Computed values

At the r2SCAN meta-GGA level, trigonal Y₂In₃Ga₃As₈ (space group P3m1) shows a D_calc of 5.016 g/cm^3, a mean distance to the closest neighbouring atom of 2.573 angstrom, a unit-cell parameter a of 4.225 angstrom, a c-axis length of 28.50 angstrom and an average nearest-neighbor distance at the 4-coordinate As site of 2.620 angstrom. According to r2SCAN meta-GGA, tetragonal CuTe (space group P4₂/mnm) has a D_calc of 6.303 g/cm^3, a mean distance to the closest neighbouring atom of 2.535 angstrom, a unit-cell parameter a of 6.844 angstrom, a c-axis length of 4.301 angstrom and an average nearest-neighbor distance at the 4-coordinate Cu site of 2.538 angstrom. When CuTe (vulcanite, Pmmn) is measured, the density is 7.1 g/cm³ (calculated from X-ray cell). According to r2SCAN meta-GGA, La2Ag3NiAl2 (space group P3m1) has a D_calc of 6.769 g/cm^3, a mean distance to the closest neighbouring atom of 2.722 angstrom, a unit-cell parameter a of 4.509 angstrom, a c-axis length of 9.948 angstrom and an average nearest-neighbor distance at the 10-coordinate Ag site of 2.953 angstrom. At the GGA-PBEsol level, tetragonal WRu₂Cu (space group P4/mmm) shows a D_calc of 13.73 g/cm^3, a mean distance to the closest neighbouring atom of 2.623 angstrom, a unit-cell parameter a of 2.755 angstrom, a c-axis length of 7.160 angstrom and an average nearest-neighbor distance at the 12-coordinate Ru site of 2.683 angstrom. At the r2SCAN meta-GGA level, rhombohedral MgZnO₂ (space group R3̄m) shows a D_calc of 5.315 g/cm^3, a mean distance to the closest neighbouring atom of 2.109 angstrom, a unit-cell parameter a of 3.001 angstrom, a c-axis length of 14.62 angstrom and an average nearest-neighbor distance at the 6-coordinate Zn site of 2.137 angstrom. At the r2SCAN meta-GGA level, rhombohedral ZrTi₃Mo₆Cr₂ (space group R3m) shows a D_calc of 7.773 g/cm^3, a mean distance to the closest neighbouring atom of 2.684 angstrom, a unit-cell parameter a of 5.232 angstrom, a c-axis length of 24.72 angstrom and an average nearest-neighbor distance at the 16-coordinate Ti site of 3.060 angstrom. At the r2SCAN meta-GGA level, monoclinic LaLu₂Y₃Bi₆ (space group C2/m) shows a D_calc of 8.713 g/cm^3, a mean distance to the closest neighbouring atom of 3.137 angstrom, a unit-cell parameter a of 7.764 angstrom, a unit cell dimension b of 13.46 angstrom, a c-axis length of 7.777 angstrom and a ∠(a, c) of the conventional cell of 109.5 °. At the r2SCAN meta-GGA level, rhombohedral Sr₃Ta₂O₈ (space group R3̄m) shows a D_calc of 6.114 g/cm^3, a mean distance to the closest neighbouring atom of 1.987 angstrom, a unit-cell parameter a of 5.939 angstrom, a c-axis length of 20.08 angstrom and a d_avg (Sr site to first-shell neighbours) of 2.544 angstrom.